{"formula": "TiSi2O6 in non-crystalline form", "case": "reaction Si-O + H2O → Si-OH + H-O of one molecule with one Si-O bond, at one 1.61 Å bond picked as typical, with the attacked Si bonded to 4 O, and the leaving O to 2 Si at an angle of 155° to the bond", "xc": "r2SCAN on r2SCAN+rVV10 geometries", "remark": "barely checked against measurements; a learned potential made the glass; other bonds change too; probably about 0.2 eV too low, to judge by coupled cluster on molecules; the search is unsure in glasses with a metal", "E(TS) − E(free molecule) − E(empty glass) [eV]": 1.36}
{"formula": "bare Ti-terminated TiN(111)", "case": "etch step CF4(g) → CF3 (on 3 Ti) + F (on 3 Ti) (CF4 breaking its C-F bond), 0.93 nm² cell", "xc": "RPBE//r2SCAN+rVV10", "remark": "not checked against measurements; r2SCAN+rVV10's magnetism here may be an artefact", "transition-state energy vs. reactants at infinite separation [eV]": 1.00}
{"formula": "Nb2O5 in non-crystalline form", "case": "reaction Nb-O + NH3 → Nb-NH2 + H-O of one molecule with one Nb-O bond, mean over 3 typical bonds", "xc": "PBE0-D3(BJ) on r2SCAN+rVV10 geometries", "remark": "barely checked against measurements; a learned potential made the glass; probably about 0.2 eV too low, to judge by coupled cluster on molecules; the search is unsure in glasses with a metal; at some sites the attacked bond doesn't fully break", "E(TS) − E(free molecule) − E(empty glass) [eV]": 1.53}
{"formula": "silicon-rich hydrogenated amorphous silicon nitride (SiN:H) with 13% H (modelled as Si52N56H16)", "case": "reaction Si-Si + H2 → Si-H + H-Si of one molecule with one Si-Si bond, at one 2.43 Å bond picked as typical, with the attacked Si bonded to 1 H, 2 N and 1 Si, and the leaving Si to 3 N and 1 Si at angles of 91°, 98° and 145° to the bond", "xc": "rev-vdW-DF2 on r2SCAN+rVV10 geometries", "remark": "barely checked against measurements; the glass is a bond-switching model; other bonds change too; probably about 0.2 eV too low, to judge by coupled cluster on molecules", "E(TS) − E(free molecule) − E(empty glass) [eV]": 2.23, "activation energy Ea from the lowest-energy pre-reaction state at the bond [eV]": 2.30}
{"formula": "OH-containing amorphous SiO2 (OH/Si molar ratio 1/6, cell composition Si36O75H6)", "case": "reaction Si-OH + HBr → Si-Br + H2O of one molecule with one Si-OH bond, at one 1.61 Å bond picked as typical, with the attacked Si bonded to 4 O, and the leaving O to 1 H and 1 Si at an angle of 121° to the bond", "xc": "r2SCAN+rVV10", "remark": "barely checked against measurements; the glass is a bond-switching model; probably about 0.2 eV too low, to judge by coupled cluster on molecules; the highest of 2 saddles; includes a lasting rearrangement of the glass; a higher saddle may lie on the way", "E(TS) − E(free molecule) − E(empty glass) [eV]": 0.97}
{"formula": "α-quartz SiO2(0001) with 9.7 geminal silanols per nm²", "case": "etch step (*O)SiF3 + HCl(g) + NH3(g) → *OH + NH3(g) + SiClF3(g) (HCl breaking the last Si-O back bond, with NH3 as the proton's relay; once the site has reacted with 1 HF), 1.44 nm² cell", "xc": "rev-vdW-DF2//r2SCAN+rVV10", "remark": "r2SCAN+rVV10 missed its lab check on barriers; a barrierless path may exist; a higher saddle may lie on the way; the saddle covers only a later part of the step", "relative TS energy (separated reactants = 0) [eV]": 0.24}
{"formula": "amorphous La2Si2O7", "case": "reaction La-O + CH3OH → La-OCH3 + H-O of one molecule with one La-O bond, lowest found in a search over such bonds", "xc": "r2SCAN on r2SCAN+rVV10 geometries", "remark": "barely checked against measurements; a learned potential made the glass; probably about 0.2 eV too low, to judge by coupled cluster on molecules; the search is unsure in glasses with a metal; the molecule may have easier ways to react", "E(TS) − E(free molecule) − E(empty glass) [eV]": -0.11}
{"formula": "GeSe in non-crystalline form", "case": "reaction Ge-Ge + HCl → Ge-Cl + H-Ge of one molecule with one Ge-Ge bond, at one 2.47 Å bond picked as typical, with the attacked Ge bonded to 2 Se and 2 Ge, and the leaving Ge to 2 Se and 2 Ge at angles of 91°, 102° and 151° to the bond", "xc": "r2SCAN on r2SCAN+rVV10 geometries", "remark": "barely checked against measurements; a learned potential made the glass; probably about 0.2 eV too low, to judge by coupled cluster on molecules; the highest of 2 saddles; a higher saddle may lie on the way", "E(TS) − E(free molecule) − E(empty glass) [eV]": 1.89, "activation energy Ea from the lowest-energy pre-reaction state at the bond [eV]": 1.98}
{"formula": "amorphous GeSe2", "case": "reaction Ge-Se + HBr → Ge-Br + H-Se of one molecule with one Ge-Se bond, at one 2.51 Å bond picked as typical, with the attacked Ge bonded to 3 Se and 1 Ge, and the leaving Se to 3 Ge at angles of 105° and 111° to the bond", "xc": "PBE0-D3(BJ) on r2SCAN+rVV10 geometries", "remark": "barely checked against measurements; a learned potential made the glass; probably about 0.2 eV too low, to judge by coupled cluster on molecules; the highest of 2 saddles; a higher saddle may lie on the way", "E(TS) − E(free molecule) − E(empty glass) [eV]": 0.83, "activation energy Ea from the lowest-energy pre-reaction state at the bond [eV]": 1.41}
{"formula": "ZrSiO4 in non-crystalline form", "case": "reaction Si-O + H2 → Si-H + H-O of one molecule with one Si-O bond, at one 1.64 Å bond picked as typical, with the attacked Si bonded to 4 O, and the leaving O to 2 Si at an angle of 120° to the bond", "xc": "r2SCAN+rVV10", "remark": "barely checked against measurements; a learned potential made the glass; other bonds change too; probably about 0.2 eV too low, to judge by coupled cluster on molecules; the search is unsure in glasses with a metal; the highest of 2 saddles", "E(TS) − E(free molecule) − E(empty glass) [eV]": 2.42, "activation energy Ea from the lowest-energy pre-reaction state at the bond [eV]": 2.35}
{"formula": "phosphosilicate glass with one P to eight Si (modelled as Si32P4O74)", "case": "reaction P=O + HCl → P(Cl)-OH of one molecule with one P=O bond, mean over 3 typical bonds", "xc": "r2SCAN+rVV10", "remark": "barely checked against measurements; the glass is a bond-switching model; probably about 0.2 eV too low, to judge by coupled cluster on molecules; many such bonds gave no path", "E(TS) − E(free molecule) − E(empty glass) [eV]": 1.21, "activation energy Ea from the lowest-energy pre-reaction state at the bond [eV]": 1.48}